First-principles data

Compound & Case & Method & Remark & Core-level Ti 2p3/2 binding-energy shift (relative to the substrate's own line) [eV] & Initial-state part of the Ti 2p3/2 shift (relative to the substrate's own line) [eV] & Final-state (screening) part of the Ti 2p3/2 shift (relative to the substrate's own line) [eV] \\
\hline
bare TiN(100) & surface Ti atom (bonded to 5 N, and to N of the adsorbate; 0.2 Å above the adsorbate-free surface's top heavy atom) beside the adsorbed product of the step Hf(NMe2)4 → Hf(NMe2)3* + NMe2*, coverage 0.86 per nm² & r2SCAN ΔSCF on r2SCAN+rVV10 geometries & its lab check passed, but had no case like this; the program warned about the relaxation's electronic state; the product may have lower forms & 0.51 & 0.49 & 0.02 \\